Simulation summary

[r²SCAN] InMn2GaO6 in R3, F substituting for O (3-fold site), 1 in 24: theoretical maximum bandgap in the neighbourhood of the Fermi energy = 0.462 eV, theoretical occupied-unoccupied gap = 0.462 eV
[HSEsol] SrTl3, (111) film, approximately 8 Å thick: theoretical band-gap energy = 0.00 eV
[HSE] SrRhF6 in R-3m, (11-20)-oriented surface, 10.8 Å thick film: net magnetization = 0.12 μB per atom
[HISS] RbLiTe in P4/nmm, neutral hydrogen in an interstitial position, 48-atom host supercell: theoretical maximum bandgap in the neighbourhood of the Fermi energy = 2.042 eV, theoretical occupied-unoccupied gap = 1.367 eV, total magnetization of the cell = 1 Bohr magnetons, maximum spin magnetic moment on a single atom = 0.721 Bohr magnetons